Calculations on Bi2TlRbS4 in C2 with r2SCAN yield an electron density-of-states effective mass of 0.53 m_0, an electron effective mass in the lightest direction of 0.32 m_0, an effective electron mass mn* in the direction of largest mass of 1.45 m_0, an energy of the next band above the CBM at the same k-point, relative to the CBM of 0.27 eV, a density of states effective mass of holes mdh of 0.68 m_0 and an effective hole mass mh* along the direction of smallest mass of 0.41 m_0.

With r2SCAN+rVV10, we obtain for rhombohedral Sn2K2O3 in R-3m an electron density-of-states effective mass of 0.83 m_0, an electron effective mass in the lightest direction of 0.41 m_0, an effective electron mass mn* in the direction of largest mass of 0.61 m_0, an energy of the next band above the CBM at the same k-point, relative to the CBM of 0.00 eV, a density of states effective mass of holes mdh of 0.23 m_0 and an effective hole mass mh* along the direction of smallest mass of 0.19 m_0.

Calculations on BaTl4S3 in I4/mcm with r2SCAN yield an electron density-of-states effective mass of 0.45 m_0, an electron effective mass in the lightest direction of 0.18 m_0, an effective electron mass mn* in the direction of largest mass of 0.36 m_0, an energy of the next band above the CBM at the same k-point, relative to the CBM of 0.84 eV, a density of states effective mass of holes mdh of 0.32 m_0 and an effective hole mass mh* along the direction of smallest mass of 0.18 m_0.

With r2SCAN+rVV10, we obtain for thallium lead iodide in Cmcm an electron density-of-states effective mass of 0.50 m_0, an electron effective mass in the lightest direction of 0.19 m_0, an effective electron mass mn* in the direction of largest mass of 1.40 m_0, an energy of the next band above the CBM at the same k-point, relative to the CBM of 0.28 eV, a density of states effective mass of holes mdh of 1.44 m_0 and an effective hole mass mh* along the direction of smallest mass of 0.62 m_0.

With r2SCAN+rVV10, we obtain for PdSCl2 in P-1 an electron density-of-states effective mass of 6.13 m_0, an electron effective mass in the lightest direction of 0.62 m_0, an effective electron mass mn* in the direction of largest mass of 15.82 m_0, an energy of the next band above the CBM at the same k-point, relative to the CBM of 0.22 eV, a density of states effective mass of holes mdh of 10.01 m_0 and an effective hole mass mh* along the direction of smallest mass of 1.47 m_0.

With r2SCAN, we obtain for AgNa2SbS3 in Cm an electron density-of-states effective mass of 0.94 m_0, an electron effective mass in the lightest direction of 0.48 m_0, an effective electron mass mn* in the direction of largest mass of 0.84 m_0, an energy of the next band above the CBM at the same k-point, relative to the CBM of 0.61 eV, a density of states effective mass of holes mdh of 2.24 m_0 and an effective hole mass mh* along the direction of smallest mass of 0.38 m_0.

With r2SCAN, we obtain for orthorhombic lead zirconate an electron density-of-states effective mass of 0.42 m_0, an electron effective mass in the lightest direction of 0.28 m_0, an effective electron mass mn* in the direction of largest mass of 0.66 m_0, an energy of the next band above the CBM at the same k-point, relative to the CBM of 0.55 eV, a density of states effective mass of holes mdh of 1.42 m_0 and an effective hole mass mh* along the direction of smallest mass of 0.68 m_0.

With r2SCAN+rVV10, we obtain for In2LaI5 in P21/m an electron density-of-states effective mass of 4.30 m_0, an electron effective mass in the lightest direction of 3.18 m_0, an energy of the next band above the CBM at the same k-point, relative to the CBM of 0.18 eV, a density of states effective mass of holes mdh of 1.07 m_0, an effective hole mass mh* along the direction of smallest mass of 0.30 m_0 and a maximum eigenvalue of the hole effective-mass tensor of 8.74 m_0.

Calculations on IrSbSe in Pca21 with r2SCAN yield an electron density-of-states effective mass of 0.68 m_0, an electron effective mass in the lightest direction of 0.67 m_0, an effective electron mass mn* in the direction of largest mass of 0.74 m_0, an energy of the next band above the CBM at the same k-point, relative to the CBM of 0.54 eV, a density of states effective mass of holes mdh of 1.74 m_0 and an effective hole mass mh* along the direction of smallest mass of 0.42 m_0.

Calculations on TlNaSb2S4 in C2 with r2SCAN+rVV10 yield an electron density-of-states effective mass of 1.35 m_0, an electron effective mass in the lightest direction of 0.44 m_0, an effective electron mass mn* in the direction of largest mass of 2.60 m_0, an energy of the next band above the CBM at the same k-point, relative to the CBM of 0.37 eV, a density of states effective mass of holes mdh of 0.41 m_0 and an effective hole mass mh* along the direction of smallest mass of 0.24 m_0.

Calculations on Ga2ZnY2O7 in P63mc with r2SCAN yield an electron density-of-states effective mass of 0.41 m_0, an electron effective mass in the lightest direction of 0.38 m_0, an effective electron mass mn* in the direction of largest mass of 0.50 m_0, an energy of the next band above the CBM at the same k-point, relative to the CBM of 0.23 eV, a density of states effective mass of holes mdh of 13.35 m_0 and an effective hole mass mh* along the direction of smallest mass of 7.78 m_0.

Calculations on lead molybdate in I41/amd with r2SCAN yield an electron density-of-states effective mass of 2.19 m_0, an electron effective mass in the lightest direction of 0.47 m_0, an effective electron mass mn* in the direction of largest mass of 2.52 m_0, an energy of the next band above the CBM at the same k-point, relative to the CBM of 0.75 eV, a density of states effective mass of holes mdh of 1.14 m_0 and an effective hole mass mh* along the direction of smallest mass of 0.38 m_0.